Calculated properties

r²SCAN gives Ca1 O4 Y1(010) [Cm] (3.7 Å film) a work function Φ of 5.0 eV.